Computed values

When SrCaMg$_5$Ag (#6) is calculated with MS1 (remark: doubtful: it includes the strain energy of another functional's geometry), the ΔE$_{mix}$ vs. Pmm2 SrCaAg$_6$ and Pmm2 SrCaMg$_6$ is -55.08 meV per atom.